Calculated properties

rev-vdW-DF2 gives the band of the rock of NH2 bonded to Si (one mode per cell) at the reacting site after the step N-MoCl4* + NH3 → N-MoCl3(NH2)* + HCl (earlier: MoCl5 binds at N-H and loses Cl as HCl; one surface proton had also moved) on β-Si₃N₄(0001) covered with NH₂ (6.0 nm⁻²) and NH (6.0 nm⁻²) (1.5 nm² supercell) (remark: such values missed their lab check in r2SCAN+rVV10; the product may have lower forms; less sure, as it couples to atoms that were held) an ω_harm of 845 cm^-1. hybrid DFT (HSE06) gives a Ge vacancy near the interface of pseudomorphic Si0.5Ge0.5 on Si(001) (3.5 Å into the Si0.5Ge0.5 from interface 1, at a site bonded to 2 Ge + 2 Si) (remark: one site in one model; this method missed its lab check) a (-1/-2) charge transition level above the VBM of Si₀.₅Ge₀.₅ of 0.42 eV, a trap level (-1/-2) below EC of Si₀.₅Ge₀.₅ of 0.32 eV, a (-1/-2) charge transition level above the Si VBM of 0.93 eV and a distance of the (-1/-2) trap level below EC of Si of 0.20 eV. r2SCAN on r2SCAN+rVV10 geometries predicts that intact adsorbed NH3 on amorphous InGaZnO4 with 6.9 OH per nm² (coverage 0.86 per nm²) (remark: one small patch, and a learned potential made the glass; the surface is metastable, as it has a lower form) has an adsorption-induced vacuum level shift ΔE_vac (relative to the surface without adsorbate) of -0.53 eV. PBE0-D3(BJ)//ωB97X-D3(BJ) gives the gas-phase dissociative ionization e⁻ + Hdmae → CH2NMe2 + CH2OH⁺ + 2 e⁻ (parent molecule: 2-dimethylaminoethanol) a thermodynamic threshold energy at 0 K of 10.86 eV. ωB97X-D3(BJ) gives gaseous TaF4(NHMe)⁺ (doublet, cation of: tetrafluoro(methylamido)tantalum) a stockholder (Hirshfeld) charge on Ta of 1.15 e, a Hirshfeld atomic charge of each F of -0.14 e, a Hirshfeld charge on the methylamido ligand of 0.41 e, a Hirshfeld spin on Ta of 0.03, a Hirshfeld spin on each F of 0.00 and a Hirshfeld spin population on the methylamido ligand of 0.94. r2SCAN+rVV10 predicts that the reaction Ti-O + NH3 → Ti-NH2 + H-O of one molecule with one Ti-O bond in TiO₂ in the amorphous state (for one 1.79 Å Ti–O bond selected for low product energy, attacked Ti coordinated by 5 O, leaving O by 2 Ti, Ti–O–Ti angle 138°) (remark: this method missed its lab check on reaction energies; a learned potential made the glass; other bonds change too; the search is unsure in glasses with a metal; the attacked bond doesn't fully break) has a ΔrG at 25 °C and gas partial pressures of 1 bar each of 0.22 eV, a ΔrG at 400 °C and gas partial pressures of 1 bar each of 0.85 eV and a ΔrG at 900 °C and gas partial pressures of 1 bar each of 1.66 eV. PBEsol on rescaled r2SCAN geometries gives an extra Cl atom in amorphous Ta2N (mean over cells, without zero-point energy) (remark: not checked against measurements; the glass itself settled at a site, which makes this unsure; a saddle's energy may be too low, if the glass itself settled; a most stable site has a host atom moved to another place, and a lower one may have been missed; an unconverged hop may be higher; a cell of the glass isn't fully settled; for H in metallic glasses such barriers are mostly above the measured ones; a learned potential made the glass) an Ea for diffusion of 3.35 eV. DFT (r2SCAN) gives an In atom (bonded to 5 O; 3.83 Å from the defect) at interstitial H (charge +1; as a hydroxyl; nearest metals Zn at 2.5 Å, In at 2.5 Å, Zn at 2.7 Å, In at 2.8 Å and Ga at 3.5 Å) in In-Ga-Zn oxide (amorphous, 3:1:2 metal atomic ratio) (remark: such values missed their lab check, which had only other elements; a learned potential made the glass; includes a lasting rearrangement of the glass) a ¹¹⁵In nuclear quadrupole coupling constant (C_Q) of -151 MHz and a quadrupolar asymmetry of 0.71. r2SCAN+rVV10//rev-vdW-DF2 gives the reaction Ru(chd)(CO)* → Ru(chd)* + CO* on Ru(10-15) (chd: 1,3-cyclohexadiene) (remark: this method puts whole depositions too far uphill) a ΔEr (each adsorbed species calculated separately) of -0.43 eV. PBEsol on rescaled r2SCAN geometries predicts that interstitial F in Al₃Sc (scandium trialuminide) [Pm3̄m] (in 1 bar HF + 1 bar H₂, provided no compound precipitates) (remark: not checked against measurements) has a log10 of the equilibrium concentration of dissolved F in atoms per host atom at 100 °C of -15.6, a log10 of the equilibrium concentration of dissolved F in atoms per host atom at 400 °C of -10.4 and a log10 of the equilibrium concentration of dissolved F in atoms per host atom at 800 °C of -7.8. DD-PBE0 on HSE06 geometries predicts that the N self-interstitial in alpha-gallium mononitride (charge +2, spin 1/2, about C1 symmetry, nucleus: N with 1 N at 1.18 Å and 2 Ga at 2.12 to 2.17 Å, part of the defect and with the most spin) has an a_iso(¹⁴N) of 15.5 MHz, a dipolar hyperfine coupling T of ¹⁴N (A∥ = A_iso + 2T) of 30.9 MHz, a quadrupolar coupling constant CQ for nitrogen-14 of 4.61 MHz and a net unpaired spin inside the atomic Voronoi polyhedron of 0.552 electrons. DFT (r2SCAN) predicts that a Ga atom (bonded to 4 O; 3.07 Å from the defect) at an O vacancy holding two H (charge 0; as two H on metals; the missing O was bonded to 4 Ga; nearest metals Ga at 1.6 Å, Ga at 2.1 Å, Ga at 2.3 Å, Ga at 2.3 Å and Ga at 3.2 Å) in amorphous In-Ga oxide (In:Ga = 1:2) (remark: not checked against measurements; a learned potential made the glass; with the core hole its sign may differ) has an initial-state Ga 1s core-level binding energy shift relative to the Ga average in the defect-free film of -0.38 eV and an initial-state chemical shift of the Ga 1s XPS binding energy from the same atom's defect-free value of -0.41 eV. transition-state theory with Eckart tunneling on r2SCAN-D4//ωB97X-D3(BJ) gives gas-phase protolytic ligand exchange between TiCl₄ and HN(CH₃)₂ forming Ti(N(CH₃)₂)Cl₃ and HCl (remark: the same calculation in ωB97M-V missed its lab check on rates) a log10(k∞/cm³ molecule⁻¹ s⁻¹) at 100 °C of -19.0, a log10(k∞/cm³ molecule⁻¹ s⁻¹) at 200 °C of -18.0, a log10(k∞/cm³ molecule⁻¹ s⁻¹) at 300 °C of -17.3 and a log10(k∞/cm³ molecule⁻¹ s⁻¹) at 400 °C of -16.7. detailed balance with unit sticking on optB88-vdW//rev-vdW-DF2 gives SiF₂(CH₃)₂* on Mo(110) (remark: the same calculation in rev-vdW-DF2 missed its lab check on binding energies) a log10 of the rate constant for desorption in s⁻¹ at 200 °C of 10.6, a log10 of the rate constant for desorption in s⁻¹ at 300 °C of 11.4 and a log10 of the rate constant for desorption in s⁻¹ at 400 °C of 12.0. DFT (r2SCAN) predicts that a Zn atom (bonded to 4 O; 3.77 Å from the defect) at an O vacancy holding one H (charge -1; as H on metal; the missing O was bonded to 2 In and 1 Ga; nearest metals Ga at 1.8 Å, In at 1.8 Å, In at 2.0 Å, Ga at 3.2 Å and Ga at 3.2 Å) in In-Ga-Zn oxide (amorphous, 1:3:2 metal atomic ratio) (remark: not checked against measurements; a learned potential made the glass; it may ionize in a larger cell; metals trap two of the electrons, and in HSE06 such forms are almost never as stable as charge +1; without the cell's charged background, about 0.2 eV higher per unit of positive charge; with the core hole its sign may differ) has an initial-state Zn 1s core-level binding energy shift relative to the Zn average in the defect-free film of -0.32 eV and an initial-state chemical shift of the Zn 1s XPS binding energy from the same atom's defect-free value of -0.10 eV. r2SCAN+rVV10 gives the reaction [C6H6N]* + Ru(dmbd)(CO)3 → [C6H6N]Ru(dmbd)(CO)2* + CO (Ru(dmbd)(CO)3 = tricarbonyl(2,3-dimethylbutadiene)ruthenium) at a full inhibitor layer of aniline (bound by aniline → C6H6N* + ½ H2; 4.5 per nm²) on pristine (100) surface of TiN (1.78 nm² surface unit cell) (remark: not checked against measurements; from a constrained structure, not a true saddle) a saddle-point energy relative to the isolated reactants of 4.34 eV.